Computed values

compound & system & functional & Bader charge of Se (one atom 1.7 Å from the defect's centre) [e] & Bader charge of Se (mean over 2 atoms 3.0 Å from the defect's centre) [e] & Bader charge of Se (mean over 2 atoms 3.1 Å from the defect's centre) [e] & Bader charge of Zn (mean over 4 atoms 3.4 Å from the defect's centre) [e] & Bader charge of Se (one atom 3.6 Å from the defect's centre) [e] & Bader charge of Se (one atom 4.1 Å from the defect's centre) [e] \\
\hline
zinc selenide & zinc divacancy (Vac$_\text{Zn}$–Vac$_\text{Zn}$), charge -2 & r²SCAN & -0.32 & -0.75 & -0.76 & 0.79 & -0.42 & -0.75 \\